Computed values

| formula | space group | case | method | magnetic moment per atom [μ_B/atom] |
|---|---|---|---|---|
| Gd₂Co₂B₃C | P1 | external pressure of 1.5 GPa | GGA-PBEsol | 1.7 |
| SrRuTeO₆ | P312 | - | GGA-PBEsol | 0.2 |
| Fe₇InCN | P4/nmm | - | SCAN+rVV10 | 1.7 |
| CrGeO₄ | P4̄2₁m | fixed MoGeO₄ cell | vdW-DF-cx | 0.3 |
| Ba₃Mn₂O₃S₄ | P6₃ | - | r²SCAN+rVV10 | 0.5 |
| Pt₃Ni₃Zn₂ | Pmmm | - | HSE06 hybrid DFT | 0.4 |
| Ca3CrN3 | Cmcm | on the lattice of Ca3TiN3 | GGA-PBEsol | 0.1 |
| Mo₃VS₈ | P6̄m2 | -1.5% (0001) biaxial strain | GGA-PBEsol | 0.0 |
| ordered BaCuCrTe₀.₅S₂.₅ | Pm | - | WC | 0.5 |
| SmPdGe | Cmcm | - | GGA-PBEsol | 0.0 |
| FeNi₅ | P6̄2m | - | HLE17 | 0.9 |
| ordered Fe₃Al₀.₇₅Ga₀.₂₅ | Imm2 | FM | r2SCAN meta-GGA | 1.8 |